Task: estimate the hybrid DFT (HSE06) result for CsRbBa2AsSb (space group P4mm).
Answer: energy of mixing from Cs2Ba2AsSb and Rb2Ba2AsSb in the P4mm structure 0.231 meV/atom